Computed values

PBE0-D3(BJ)//ωB97X-D3(BJ) predicts that the gas-phase dissociative ionization e⁻ + In(OH)3 → In(OH)2⁺ + OH + 2 e⁻ (remark: not checked against measurements) has a minimum energy thermochemically required for the reaction at 0 K of 11.06 eV.